| compound | space group | case | theory | remark | result |
|---|---|---|---|---|---|
| Ge(100)-(2×1), with one OH and one H on each dimer, and every OH on the same side of the row | - | reaction O-H* + InMe3 → O-InMe2* + CH4 (first ligand exchange), 1.28 nm² cell | transition-state theory on ωB97M-V//r2SCAN+rVV10 | r2SCAN+rVV10 missed its lab check on barriers | log10 of the rate constant of crossing the barrier in s⁻¹ (from the adsorbed state, 400 °C) 6.2 |
| reaction MoHCp(CO)3* → MoH(cyclo[CCHCHCHCH])(CO)3* + H* on Mo(110) precovered with 11.4 H per nm² | - | cell cross-section 1.75 nm^2 | harmonic transition-state theory on r2SCAN+rVV10//rev-vdW-DF2 | the same calculation in rev-vdW-DF2 missed its lab check on clean surfaces' barriers; it may split as it lands; the barrier may be far too high, as the path may not begin at the reactant's lowest pose; may be too fast, as any rise to the separated fragments isn't counted | log10 of the forward rate constant in s⁻¹ (200 °C) -7.4; log10 of the forward rate constant in s⁻¹ (300 °C) -3.9; log10 of the forward rate constant in s⁻¹ (400 °C) -1.3 |
| amorphous In-Ga-Zn oxide (In:Ga:Zn = 4:1:1) | - | 12 non-hydroxyl O atoms (those within 4 Å of the defect) at interstitial H (charge +1; as a hydroxyl; nearest metals Ga at 2.3 Å, Ga at 2.6 Å, In at 2.7 Å, Zn at 3.2 Å and In at 3.2 Å) | r²SCAN | not checked against measurements; a learned potential made the glass; without the cell's charged background, about 0.2 eV higher per unit of positive charge | mean initial-state O 1s binding-energy shift (relative to the same atoms without the defect) 0.07 eV |
| hydroxylated α-Al2O3(0001), with 15.3 bridging OH per nm² | - | P atom (in a molecule with no bond to the surface; bonded to 3 O and C) of intact adsorbed BuPO3H2, coverage 0.73 per nm² | HSE06 ΔSCF on r2SCAN+rVV10 geometries | not checked against measurements | core-level P 2p3/2 binding-energy shift (relative to P bonded to 3 O and C in gaseous BuPO3H2) -1.71 eV |
| gas-phase dissociative electron attachment e⁻ + Co(EtCp)F → CoF⁻ + EtCp | - | - | r2SCAN-D4//ωB97X-D3(BJ) | not checked against measurements | thermochemical threshold energy at 0 K 2.00 eV |
| α-quartz SiO2(0001) with 9.7 geminal silanols per nm², after adding 2.8 HCl per nm² | - | one impact of a neutral 25 eV Ar atom, incident along the normal, aimed at a point 0.1 Å from the highest Si atom, on a line that passes 1.83 Å from H 1.2 Å above the top and 1.46 Å from H 0.7 Å above the top, slab at 0 K | r²SCAN | not checked against measurements; a longer run might end differently; one trajectory, not a mean | lasting energy change (of the relaxed slab and whatever left it, at rest, over the untouched slab and the free projectile) 3.87 eV |
| 4H-SiC | P6₃mc | tantalum substitutional on silicon (TaSi), 4H host, S = 1/2 center on the quasi-cubic silicon lattice site, net charge 0, near-C1 geometry | HSE | not fully relaxed | net spin on all the C atoms 0.19 electrons; net spin on all the Si atoms 0.20 electrons; net spin on all the Ta atoms 0.60 electrons |
| rocksalt MgO | - | lithium substitutional on magnesium next to a nitrogen substitutional on oxygen (LiMg–NO), charge +1, spin 1/2, about C1 symmetry, nucleus: O with 5 Mg at 2.02 to 2.07 Å and 1 Li at 2.30 Å, 2.73 Å from the atom with the most spin | HSE | this charge is never the stable one | isotropic ¹⁷O hyperfine coupling a -3.97 MHz; axial ¹⁷O hyperfine coupling b (A∥ = a + 2b) -4.42 MHz; quadrupole coupling eQVzz/h of ¹⁷O 1.10 MHz; field-gradient asymmetry η 0.44; net spin on the atom (in its Voronoi cell) 0.024 electrons; net s spin on the atom (in its PAW sphere) 0.001 electrons |
| InN(0001̄) with adsorbed H | - | reaction AlCl3(g) + H* → AlCl2* + HCl(g) (exchange with a surface group; the molecule's Cl atom bonds to the surface group's H atom, and the rest of the molecule stays on the surface) at a surface N atom, 0.75 ML H coverage, 1.30 nm² surface cell | RPBE//r2SCAN+rVV10 | not checked against measurements | adsorption energy before reaction (negative if bound) -2.40 eV; reaction energy (from the separated reactants to the separated products) 0.11 eV; reaction energy (from the separated reactants to the adsorbed products, before desorption) 0.07 eV; desorption energy of the gaseous product 0.04 eV |
| bare copper (111) substrate | - | band of the antisymmetric Cu-O stretch of O bonded to three Cu (2 modes per cell) at the reacting site after the step MoO2Cl2 → MoOCl2* + O*, supercell cross-section 0.9 nm² | r2SCAN+rVV10 | such values missed their lab check in r2SCAN+rVV10; the product may have lower forms | harmonic wavenumber of the band's lowest mode 434 cm-1; harmonic wavenumber of the band's highest mode 445 cm-1 |
| baddeleyite (ZrO₂) | - | antimony substitutional on zirconium (SbZr), total spin moment of 0 μB in the +1 charge state and 1 μB in the 0 charge state | HISS | one charge is never the lowest (negative U); the carrier changes its orbital on the way; the host also self-traps holes; such barriers missed their lab check, and real ones can be far lower | classical capture barrier from the configuration-coordinate curves (hole capture at charge 0) 1.66 eV; Marcus capture barrier (hole capture at charge 0) 1.03 eV |
| the gas-phase protolysis Nb(CH3O)5 + N2H4 → Nb(NH2NH)(CH3O)4 + CH3OH | - | - | transition-state theory with Eckart tunneling on ωB97M-V//ωB97X-D3(BJ) | this method missed its lab check on rates | log10 of the rate constant in cm³ molecule⁻¹ s⁻¹ (100 °C, high-pressure limit) -17.5; log10 of the rate constant in cm³ molecule⁻¹ s⁻¹ (200 °C, high-pressure limit) -17.0; log10 of the rate constant in cm³ molecule⁻¹ s⁻¹ (300 °C, high-pressure limit) -16.6; log10 of the rate constant in cm³ molecule⁻¹ s⁻¹ (400 °C, high-pressure limit) -16.3 |
| reaction AlClF₂* → AlClF* + F* on Al-terminated D023-ZrAl₃(110) | - | - | harmonic transition-state theory on rev-vdW-DF2 | this method missed its lab check on barriers | log10 of the forward rate constant in s⁻¹ (200 °C) 7.8; log10 of the forward rate constant in s⁻¹ (300 °C) 8.8; log10 of the forward rate constant in s⁻¹ (400 °C) 9.4; log10 of the backward rate constant in s⁻¹ (300 °C, per site at unit coverages) 10.6; log10 of the reaction probability per collision from the gas (300 °C) 0.0 |
| Si₂H₆(ads) → SiH₃SiH₂(ads) + H(ads) on Me-amd-precovered (3.2 nm⁻²) Co/Si-terminated CoSi(100) | - | 1.56 nm² cell, Me-amd: N,N'-dimethylacetamidinate | optB88-vdW//rev-vdW-DF2 | the same calculation in rev-vdW-DF2 missed its lab check on clean surfaces' barriers; the layer rearranges into a lower form than its reference; the layer has a lower arrangement that the search missed | reverse activation barrier from the separately adsorbed products 0.11 eV |
| rhombohedral LaAlO3 | R-3c | Cr on Al's site, in its lowest form at each charge | HSE | rough, as the host's stress is far from linear; the supercell may bias an open shell's anisotropy; not checked against measurements | slope of the formation energy with tensile biaxial strain in the (001) plane (charge +2, Fermi level at the valence band top) -25 meV/%; slope of the formation energy with tensile strain under uniaxial stress along [100] (charge +2, Fermi level at the valence band top, minimum over orientations) -16 meV/%; slope of the formation energy with tensile strain under uniaxial stress along [100] (charge +2, Fermi level at the valence band top, maximum over orientations) 1 meV/% |
| polar o-Hf₀.₇₅Zr₀.₂₅O₂ with 6.25% of the cations replaced by Sc and 1.56% of the O sites left vacant as compensation | - | σ = 0, single SQS configuration, Hf₂₃Zr₇Sc₂O₆₃ | r2SCAN+rVV10 | - | mean polar displacement of the anions from their fluorite sites 0.272 Å |